orthorhombic AlV4C2 (Cmcm, No. 63)
functional: r²SCAN
atomic volume: 11 Å^3/atom

hexagonal In3Au2AgCa3 (P-62m, No. 189)
functional: r²SCAN
atomic volume: 24 Å^3/atom

HfTiP2 (P-3m1)
functional: r²SCAN
atomic volume: 17 Å^3/atom

orthorhombic Ru3VTa2 (Pmma, No. 51)
functional: r²SCAN
atomic volume: 15 Å^3/atom

trigonal Ir4Ru2La9 (P-3c1, No. 165)
functional: r²SCAN
atomic volume: 29 Å^3/atom

tetragonal Zr4HfC4 (I4/m, No. 87)
functional: r²SCAN
atomic volume: 14 Å^3/atom

trigonal IrNiTeO6 (P-31c, No. 163)
functional: r2SCAN+U
atomic volume: 11 Å^3/atom

orthorhombic AlZn3Zr2 (Pmm2, No. 25)
functional: r²SCAN
atomic volume: 17 Å^3/atom